- Ag1 Ba1 F1 Se1 (P4/nmm, #129), Sr dopant on an Ag site (SrAg), under the most favorable growth conditions for the defect: r2SCAN with HSE06 band edges (remark: further charges may be stable) E_f(q = +1, E_F = E_VBM) 0.90 eV, E_f(q = -1, E_F = E_VBM) 5.57 eV
- CsOH·2H2O (Pca21, #29), O-site vacancy (VO), Wyckoff position 4a at (0.2, 0.19, 0.69), chemical potentials most favourable to the defect: r2SCAN with HSE06 band edges (remark: further charges may be stable) E_f(q = +2, E_F = E_VBM) -5.49 eV, E_f(q = 0, E_F = E_VBM) 1.71 eV